Calculated properties

When the (010) face of manganese tungsten silicide (MnWSi2) (Amm2) (9.0 Å film) is calculated with DFT-PBEsol (remark: doubtful), the density of states within about 0.2 eV of the Fermi level is 1.030 states/eV per atom.